* borophosphosilicate glass with a 3:2:14 molar ratio of boron to phosphorus to silicon (model composition Si₂₈B₆P₄O₇₅), reaction P-O + H2 → P-H + H-O of one molecule with one P-O bond, at one 1.57 Å bond picked as typical, with the attacked P bonded to 4 O, and the leaving O to 1 P and 1 Si at an angle of 128° to the bond: transition-state theory on r2SCAN+rVV10 (remark: not checked against measurements; the glass is a bond-switching model; the highest of 2 saddles; the H passes by way of another atom; a higher saddle may lie on the way; no tunnelling or back reaction) log10 of the pre-exponential factor in s⁻¹ at 25 °C, including the zero-point contribution 10.8, log10(k/s⁻¹) at 400 °C, with the molecule already next to the bond -6.0, reaction rate per bond at 400 °C in equilibrium with a gas reservoir at 1 bar (log10 of the value in s⁻¹) -10.0, log10 of the pre-exponential factor in s⁻¹ at 400 °C, including the zero-point contribution 10.6, log10(k/s⁻¹) at 900 °C, with the molecule already next to the bond 0.9, reaction rate per bond at 900 °C in equilibrium with a gas reservoir at 1 bar (log10 of the value in s⁻¹) -3.0
* amorphous In-Ga-Zn-O (In:Ga:Zn = 2:1:1), O atom (of a hydroxyl; neighbours Ga at 1.89 Å (which has 4 O), Zn at 2.17 Å (5 O), In at 2.19 Å (5 O); H at 1.012 Å; 1.01 Å from the defect) at interstitial H (charge +1; as a hydroxyl; nearest metals Ga at 2.5 Å, In at 2.6 Å, In at 2.6 Å, Zn at 2.8 Å and In at 2.9 Å): DFT (r2SCAN) (remark: such values missed their lab check; a learned potential made the glass) C_Q(¹⁷O) -4.55 MHz, quadrupolar asymmetry parameter ηQ 0.82